Computed values

## Na2LaBiS4 [P2/m]
PBEsol results
enthalpy of formation: -1.33 eV per atom

## Cs2TlInBr4 [P2/m, No. 10]
r²SCAN results
average distance from the Cs site to its 6 nearest neighbors: 3.609 Å